DFT results

Calculations on NiPdSi2 (P2_1/m) with r²SCAN yield an electron–phonon coupling constant times mean square phonon energy (r2SCAN, including any spin–orbit correction) of 214 meV² and a logarithmic moment ω_log of the Eliashberg spectral function at the r2SCAN level, after any spin-orbit correction of 20.0 meV.